Computed values

Calculations on monoclinic NiCoIr₂ (space group C2/m, monoclinic) with DFT-PBEsol yield a softest optical mode frequency at q = 0 (negative if unstable) of 114.0 cm⁻¹.

With MACE-MPA-0+D3(BJ) (machine-learned potential), we obtain for tetragonal AgSr₂LiO₄ (space group P4/mmm, tetragonal) (uniaxial strain ε = -1.5% along [001]) a softest optical mode frequency at q = 0 (negative if unstable) of 101.3 cm⁻¹.

With DFT (LDA), we obtain for monoclinic NaHTe (space group P2₁/m, monoclinic) a softest optical mode frequency at q = 0 (negative if unstable) of -164.6 cm⁻¹, an average high-frequency dielectric constant of 5.228 and a directionally averaged long-wavelength refractive index of 2.287.

With DFT-r2SCAN, we obtain for Ra3SrS4 (space group Cmmm) a softest optical mode frequency at q = 0 (negative if unstable) of 49.11 cm⁻¹, an average high-frequency dielectric constant of 4.293 and a directionally averaged long-wavelength refractive index of 2.072.